EV93 run on tetragonal NiTa2O6 [P4_2/mnm, tetragonal] finished: net spin moment = 0.22 Bohr magnetons per atom